When thermal MoF5/SiH4/H2 ALD of MoSi2 on tetragonal MoSi2(110) with Mo/Si termination (doses: 10 Pa for 2 s then 100 Pa for 10 s then 100 Pa for 10 s, with 5 s purges) is calculated with a mean-field microkinetic model on rev-vdW-DF2 (worse than guessing on published processes) (remark: this model missed its lab check; growth from the precursor alone may be false; some by-products' volatility is assumed; by-products leave only because the model's crowding weakens their binding; self-limited growth; the outcome rests on a by-product's vapour pressure, which is very unsure), the net Mo growth per cycle (100 °C) is 4.2 atoms/nm² and the net Si growth per cycle (100 °C) is 8.4 atoms/nm².